Simulation summary

Crystal & Space group & System & Method & Remark & Result \\
\hline
bare TiN(100) surface & - & reaction [C2H3O2]* + Hf(NMe2)4 → NMe2* + [C2H3O2]Hf(NMe2)3* (Hf(NMe2)4 = tetrakis(dimethylamido)hafnium) at a full inhibitor layer of acetic acid (bound by AcOH → C2H3O2* + ½ H2; 5.6 per nm²), less one molecule per cell,, 1.78 nm² surface unit cell & rev-vdW-DF2//r2SCAN+rVV10 & not checked against measurements; its electronic state is in doubt & reaction barrier from the adsorbed state 1.20 eV \\
NH$_{2}$NH(ad) → NHNH(ad) + H(ad) on β-Mo$_{2}$N(001) (Mo/N-terminated) & - & - & harmonic transition-state theory on optB88-vdW//rev-vdW-DF2 & the same calculation in rev-vdW-DF2 missed its lab check on barriers & log10 of the forward rate constant in s⁻¹ at 200 °C 6.2; log10 of the forward rate constant in s⁻¹ at 300 °C 7.4; log10 of the forward rate constant in s⁻¹ at 400 °C 8.2; log10 of the site-normalized backward rate constant in s⁻¹ at unit coverages, 300 °C -0.3 \\
aqueous Ge-Si oxidation by CH3CO3H (SiGe cluster model: Ge(OH)$_{3}$-SiH$_{3}$) & - & 3 additional explicit water molecules, 1 M etchant, stepwise oxidation & ωB97M-V/C-PCM//B3LYP-D4 & this method missed its lab check & Gibbs energy of the fourth transition state relative to the separated reactants (Ge-O forms, O-O breaks and H transfer, 25 °C) 29.8 kJ/mol; Gibbs free energy change from the separated reactants to the product complex at 25 °C -436.0 kJ mol⁻¹ \\
In_4 supported on Si(100)(2×1)-H, two H per dimer (one on each dimer atom) & - & not reacted with the substrate & r2SCAN+rVV10 & this method missed its lab check; rests on an intact structure that is metastable against reacting with the surface; the flat form isn't level & energy of the heaped or upright form less the flat-lying form 0.23 eV \\
amorphous InGaZnO4 of low density (5.53 g/cm³) & - & H atom (neighbours Ga at 1.68 Å (which has 4 O), In at 2.03 Å (5 O); nearest O at 2.43 and 2.51 Å) at an O vacancy holding one H (charge +1; as H on metal; the missing O was bonded to 3 In and 1 Ga; nearest metals Ga at 1.9 Å, In at 2.3 Å, In at 2.4 Å, In at 2.5 Å and In at 3.0 Å) & HSE06 on r2SCAN geometries & such values missed their lab check, which had only other elements; a learned potential made the glass & C_Q(²H) 0.045 MHz; EFG asymmetry parameter η 0.66 \\
loss of one I atom from adsorbed SiCl$_{2}$I to the surface, forming SiCl$_{2}$* and I*, on Si-terminated TaSi$_{2}$(10-12) & - & - & harmonic transition-state theory on RPBE//rev-vdW-DF2 & - & log10 of the forward rate constant in s⁻¹ at 200 °C 11.5; log10 of the forward rate constant in s⁻¹ at 300 °C 11.7; log10 of the forward rate constant in s⁻¹ at 400 °C 11.9 \\
α-quartz silicon dioxide & P3$_{2}$21, trigonal & As$_\text{Si}$-V$_\text{Si}$ complex, charge 0, spin 1/2, about C1 symmetry, nucleus: Si with 4 O at 1.60 to 1.61 Å, 4.13 Å from the atom with the most spin & PBEsol on HSE06 geometries & the isotropic part lacks core polarization & ²⁹Si a$_{iso}$ -0.97 MHz; ²⁹Si dipolar hyperfine coupling T (A∥ = a$_{iso}$ + 2T) -0.27 MHz \\
the reaction Ni(tmeda)Cl2(g) + 2 Al(C2H5)3(g) → Ni(s) + 2 Al(C2H5)2Cl(g) + tmeda(g) + C2H4(g) + C2H6(g) & - & tmeda: tetramethylethylenediamine & rev-vdW-DF2 & this method missed its lab check, putting depositions too far uphill & electronic contribution to the reaction energy -1.64 eV; ΔG$_{rxn}$ (200 °C, each gas at 1 bar) -3.29 eV; ΔG$_{rxn}$ (300 °C, each gas at 1 bar) -3.61 eV; ΔG$_{rxn}$ (400 °C, each gas at 1 bar) -3.92 eV \\
a-SiCN:H with 39 at.% H (modeled as Si$_{36}$N$_{22}$C$_{28}$H$_{54}$) & - & reaction Si-N + HF → Si-F + H-N of one molecule with one Si-N bond, local environment of one bond selected as typical: 1.72 Å long, 3 N and 1 C on the attacked Si, 1 H and 2 Si on the outgoing N, whose other bonds lie at 118° and 128° to it & transition-state theory on r2SCAN+rVV10 & not checked against measurements; the glass is a bond-switching model; other bonds change too; the highest of 3 saddles; rough, as the saddle's unstable mode wasn't resolved; a higher saddle may lie on the way; no tunnelling or back reaction & log₁₀ A (pre-exponential factor A in s⁻¹, with zero-point correction, 900 °C) 10.7 \\
Mo(110) with 3.6 F/nm² on the terrace & - & etch step *MoF2 + *F → MoF3(g) (the Mo is an adatom, and takes F from the terrace), surface unit cell of 1.12 nm² & RPBE//r2SCAN+rVV10 & not checked against measurements; a structure isn't fully relaxed; its electronic state is in doubt & transition-state energy relative to the adsorbed products 0.11 eV \\
wurtzite ZnO & P63mc & vacancy of O next to interstitial H, net spin 1 μB at charge +2 and 0 μB at charge +1, in a metastable form at charge +1 & DD-r2SCAN & one charge is never the lowest (negative U); the pair isn't bound at some charges; such barriers missed their lab check, and real ones can be far lower & classical barrier to electron trapping by the defect in charge state +2, from configuration-coordinate curves 0.24 eV; Marcus activation energy for electron capture by the defect in charge state +2 0.13 eV; Marcus barrier for valence-band hole capture by the +1 charge state 0.01 eV \\
an adlayer of NH3 on Mo/Si-terminated tetragonal MoSi2(110) & - & 1.25 nm² cell & RPBE//rev-vdW-DF2 & not checked against measurements; a forced packing, past saturation; the program warned about an electronic state & average E$_{ads}$ at 6.4 adsorbates/nm², negative for exothermic adsorption -0.20 eV; average E$_{ads}$ at 7.2 adsorbates/nm², negative for exothermic adsorption -0.06 eV \\